First-principles data

According to optB88-vdW, tetragonal Tc2Al [No. 139] (uniaxial strain ∥ [001]: -0.75%) has a volume per atom of 14.3 Å³/atom.